- gallium zinc oxide (amorphous, 1 Ga per 5 Zn), Zn atom (bonded to 4 O; 3.94 Å from the defect) at an O vacancy holding one H (charge +1; as H on metal; the missing O was bonded to 1 Ga and 2 Zn; nearest metals Ga at 1.7 Å, Zn at 1.9 Å, Zn at 2.1 Å, Ga at 3.2 Å and Zn at 3.2 Å): HSE06 on r²SCAN geometries (remark: such values missed their lab check; a learned potential made the glass) ⁶⁷Zn quadrupolar coupling constant C_Q 27.2 MHz
- indium zinc oxide (amorphous, 1 In per 1 Zn), Zn atom (bonded to 4 O; 2.25 Å from the defect) at an O vacancy holding two H (charge +2; as one H on metal and a hydroxyl; the missing O was bonded to 2 In and 2 Zn; nearest metals Zn at 1.9 Å, In at 2.1 Å, Zn at 2.6 Å, In at 3.0 Å and In at 3.6 Å): HSE06 on r²SCAN geometries (remark: such values missed their lab check; a learned potential made the glass) ⁶⁷Zn quadrupolar coupling constant C_Q 15.8 MHz
- indium zinc oxide (amorphous, 1 In per 2 Zn), Zn atom (bonded to 4 O; 2.01 Å from the defect) at an O vacancy (charge +2; the missing O was bonded to 4 Zn; nearest metals Zn at 2.0 Å, Zn at 2.1 Å, Zn at 2.3 Å, Zn at 2.5 Å and Zn at 3.5 Å): LAK on r²SCAN geometries (remark: such values missed their lab check; a learned potential made the glass; includes a lasting rearrangement of the glass) ⁶⁷Zn quadrupolar coupling constant C_Q 26.3 MHz
- indium zinc oxide (amorphous, 1 In per 5 Zn), Zn atom (bonded to 4 O and 1 H; to 4 O without the defect; 1.68 Å from the defect) at an O vacancy holding two H (charge 0; as two H on metals; the missing O was bonded to 4 Zn; nearest metals Zn at 1.9 Å, Zn at 1.9 Å, Zn at 2.3 Å, Zn at 2.4 Å and Zn at 3.1 Å): LAK on r²SCAN geometries (remark: such values missed their lab check; a learned potential made the glass) ⁶⁷Zn quadrupolar coupling constant C_Q 30.1 MHz
- amorphous indium gallium zinc oxide with an atomic ratio of In:Ga:Zn = 1:3:6, Zn atom (bonded to 4 O; 2.95 Å from the defect) at an O vacancy with one H 2.9 Å away (charge -1; as H on metal; the missing O was bonded to 1 Ga and 3 Zn; the metals nearest to the vacant site are Zn at 1.7 Å, Ga at 1.7 Å, Zn at 1.7 Å, Zn at 2.6 Å and Zn at 2.9 Å): HSE06 on r²SCAN geometries (remark: such values missed their lab check; a learned potential made the glass; metals trap two of the electrons, and in HSE06 such forms are almost never as stable as charge +1) ⁶⁷Zn quadrupolar coupling constant C_Q -15.7 MHz
- indium zinc oxide (amorphous, 1 In per 3 Zn), Zn atom (bonded to 5 O; to 4 O without the defect; 3.71 Å from the defect) at an O vacancy with one H 3.0 Å away (charge -1; as H on metal; the missing O was bonded to 1 In and 3 Zn; the metals nearest to the vacant site are Zn at 1.4 Å, Zn at 1.5 Å, In at 2.1 Å, Zn at 2.5 Å and Zn at 3.2 Å): LAK on r²SCAN geometries (remark: such values missed their lab check; a learned potential made the glass; it may ionize in a larger cell; metals trap two of the electrons, and in HSE06 such forms are almost never as stable as charge +1) ⁶⁷Zn quadrupolar coupling constant C_Q -18.6 MHz
- gallium zinc oxide (amorphous, 1 Ga per 2 Zn), Zn atom (bonded to 3 O; to 4 O without the defect; 2.29 Å from the defect) at an O vacancy holding one H (charge -1; as H on metal; the missing O was bonded to 4 Zn; nearest metals Zn at 1.7 Å, Zn at 2.0 Å, Zn at 2.3 Å, Zn at 2.7 Å and Zn at 3.3 Å): r2SCAN (remark: such values missed their lab check; a learned potential made the glass; it may ionize in a larger cell; metals trap two of the electrons, and in HSE06 such forms are almost never as stable as charge +1; includes a lasting rearrangement of the glass) ⁶⁷Zn quadrupolar coupling constant C_Q 45.6 MHz, asymmetry parameter of the nuclear quadrupole interaction 0.82